DFT results

r²SCAN run on H-doped (11-24)[1-100] symmetric tilt grain boundary in hcp Ru, interstitial solute, N/A = 3.1 nm⁻² finished: shortest H-Ru distance = 1.90 Å, Bader charge of the H solute = -0.20 e, expansion normal to the boundary, relative to the clean one = 0.05 Å